Ca2CoZnO2S2 (P3m1); B3PW91; threshold energy for strong absorption (10 per micrometer) 3.782 eV; reflectance at 589 nm 12.11 %; refractive index at a wavelength of 589 nm 2.068; 589 nm extinction coefficient 0.000; refractive index at a wavelength of 193 nm 2.381; 193 nm extinction coefficient 0.335